{"formula": "CuCdAlS₃", "sg": "C222₁", "xc": "r²SCAN+rVV10", "shear modulus μ [GPa]": 27, "Young's modulus of elasticity [GPa]": 72}
{"formula": "Co₂Ni₇", "sg": "P3̄1m", "xc": "r²SCAN", "shear modulus μ [GPa]": 108, "Young's modulus of elasticity [GPa]": 279}
{"formula": "Lu₂MnCo₂", "sg": "Immm", "xc": "r²SCAN", "shear modulus μ [GPa]": 39, "Young's modulus of elasticity [GPa]": 103}
{"formula": "MgTi₃N₄", "sg": "Pm3̄m", "xc": "r²SCAN", "shear modulus μ [GPa]": 207, "Young's modulus of elasticity [GPa]": 495}
{"formula": "CrICl₂", "sg": "C2/m", "xc": "r²SCAN+U+rVV10", "shear modulus μ [GPa]": 13, "Young's modulus of elasticity [GPa]": 32}
{"formula": "Bi₂In₂Se₅", "sg": "P3m1", "xc": "r²SCAN+rVV10", "shear modulus μ [GPa]": 17, "Young's modulus of elasticity [GPa]": 43}
{"formula": "Ni₂SiO₄ spinel", "measured": "shear modulus = 106 GPa (spinel, single crystal, 298 K)", "xc": "r²SCAN+U+rVV10", "shear modulus μ [GPa]": 111, "Young's modulus of elasticity [GPa]": 287}
{"formula": "Y₁₂Cu₅In", "sg": "Immm", "xc": "PBEsol", "shear modulus μ [GPa]": 25, "Young's modulus of elasticity [GPa]": 66}
{"formula": "Pb₄Bi", "sg": "R3̄m", "xc": "r²SCAN", "shear modulus μ [GPa]": 7, "Young's modulus of elasticity [GPa]": 19}
{"formula": "RbFeBP₂O₈(OH)", "sg": "P2₁/c", "xc": "r²SCAN+U", "shear modulus μ [GPa]": 28, "Young's modulus of elasticity [GPa]": 69}
{"formula": "Cu₂ScO₄", "sg": "C2/c", "xc": "r²SCAN", "shear modulus μ [GPa]": 77, "Young's modulus of elasticity [GPa]": 203}
{"formula": "CuSe3Br", "sg": "Pmna", "xc": "r²SCAN+rVV10", "shear modulus μ [GPa]": 14, "Young's modulus of elasticity [GPa]": 35}